Simulation summary

amorphous HfO₂ with 6.7 OH per 100 Å² of surface, reaction Hf(NEtMe)4 → HfC12H32N4(H)* (in which the surface's O-H bond parts, with what it took from the surface in brackets; Hf(NEtMe)4 = tetrakis(ethylmethylamido)hafnium) at a full inhibitor layer of ethanol (bound by EtOH + OH* → C2H5O* + H2O; 5.9 per nm²), less one molecule per cell,, A = 1.19 nm² per cell
functional: rev-vdW-DF2//r2SCAN+rVV10
remark: not checked against measurements; an unconfirmed saddle; one patch of a glass that a learned potential made
energy of the transition state with respect to the separated reactants: -0.10 eV
change in transition-state energy due to the inhibitor (inhibited − uninhibited, most favorable site on each): 1.12 eV

methylated amorphous SiO₂ with 2.8 × 10¹⁴ Si-CH₃/cm² and 1.4 × 10¹⁴ OH/cm² (SiOCH model), reaction O-H* + NiCp2 → O-Ni(C5H5)* + CpH (NiCp2 = bis(cyclopentadienyl)nickel), A = 1.45 nm² per cell
functional: ωB97M-V//r2SCAN+rVV10
remark: not checked against measurements; one patch of a glass that a learned potential made; the slab may have a lower form
E(adsorbed products) − E(separated reactants): -0.31 eV
ΔE_rxn (separated reactants → separated products): 0.31 eV
overall reaction energy, separated reactants to separated products (annealed surface): 0.16 eV
energy of desorption of the volatile product: 0.62 eV

bare TiN(100), reaction [C6H5N]H* + AlHMe2 → [C6H5N]AlHMe* + CH4 (AlHMe2 = hydridodimethylaluminium) at a full inhibitor layer of aniline (bound by aniline → C6H6N* + ½ H2; 4.5 per nm²), 1.78 nm² cell
functional: rev-vdW-DF2//r2SCAN+rVV10
remark: not checked against measurements
E(adsorbed products) − E(separated reactants): -0.89 eV
ΔE_rxn (separated reactants → separated products): -1.10 eV